DFT results

| Formula | Symmetry | Case | Theory | Surface energy γ [J/m²] |
|---|---|---|---|---|
| PtAuSn8 | C222 | (010) surface, 5.9 Å film | PBE | 0.3 |